Simulation summary

| Formula | Case | Functional | Remark | Oxygen-17 quadrupolar coupling C_Q [MHz] |
|---|---|---|---|---|
| InGaZnO4 in the amorphous state | O atom (bonded to 2 In and 1 Ga; to 2 In, 1 Ga and 1 Zn without the defect; 3.75 Å from the defect) at interstitial H (charge -1; as H on metal; nearest metals Ga at 1.6 Å, Zn at 2.0 Å, Ga at 2.8 Å, In at 3.0 Å and Ga at 3.3 Å) | LAK on r2SCAN geometries | such values missed their lab check; a learned potential made the glass; usually not the lowest form at this charge; includes a lasting rearrangement of the glass | 4.60 |